DFT results

crystal	symmetry	method	result	lab value
Ir2MnRu	P4/mmm	r2SCAN	V/N 13.8 Å^3/atom	-
IrMnRuTa	F-43m	r2SCAN	reflectance dip wavelength 690 nm; reflectance R(λ_dip) 47 %	-
Pd2Sr2Zn3	C2/m	r2SCAN	size of the Pd NMR quadrupolar coupling CQ 169 MHz; maximum palladium nuclear quadrupole resonance (NQR) frequency 47.1 MHz	-
Ag4Al3MgSr2	P-4m2	r2SCAN	real part of the relative permittivity at 633 nm -14; imaginary part of the relative permittivity at 633 nm 11	-
Ga4LaNi6	P-6m2	r2SCAN	ε2^inter(3 eV) 11; ε2^inter(5 eV) 8.3	-
BaBe2O7Si2	Pmn21	r2SCAN shifted to the HSE06 gap	n(0) 1.68; clamped-ion dielectric permittivity ε(∞) 2.81; refractive index n (λ = 589 nm) 1.69; long-wavelength birefringence 0.013; refractive-index anisotropy at 589 nm 0.014; Vd 78	BaBe2O7Si2 (barylite): size of the birefringence = 0.013 (single crystal); BaBe2O7Si2 (barylite, orthorhombic): refractive index = 1.7 (at 589 nm, single value)
GaMgO4V	P4122	r2SCAN+U shifted to the HSE06 gap	n(0) 1.92; clamped-ion dielectric permittivity ε(∞) 3.67; refractive index n (λ = 589 nm) 1.95; long-wavelength birefringence 0.064; refractive-index anisotropy at 589 nm 0.073; Vd 32	-
AlBO4Sn	Pnma	r2SCAN + spin-orbit coupling	spin splitting ΔEVB 0.00 meV; k-linear spin-splitting coefficient of the valence band 0.00 eV Å; spin-splitting energy ΔE (CB) 0.00 meV; conduction-band spin-splitting coefficient α 0.00 eV Å	-
O24P6Sb5	P1	r2SCAN shifted to the HSE06 gap	RI at 589 nm (43° from the c axis) 1.80; index of refraction at 589 nm along a principal axis tilted 55° from a 1.81; refractive index n at 44° from [010] (λ = 589 nm) 1.86	-
La3Mg4Si4	Immm	r2SCAN	mean net atomic charge of La from Bader analysis 1.29 e; mean net atomic charge of Mg from Bader analysis 1.35 e; mean net atomic charge of Si from Bader analysis -2.32 e	-
AcCuIrO5	P-1	r2SCAN shifted to the HSE06 gap	n(0) 2.93; clamped-ion dielectric permittivity ε(∞) 8.57; refractive index n (λ = 589 nm) 3.05; long-wavelength birefringence 0.626; refractive-index anisotropy at 589 nm 1.240; E_onset (direct absorption, α = 1/μm) 1.50 eV	-
Ti2RhIr5	Pbam	r2SCAN	density of states at the Fermi energy including spin-orbit interaction 0.70 per eV per atom; atomisation energy per atom including spin-orbit effects 6.58 eV per atom	-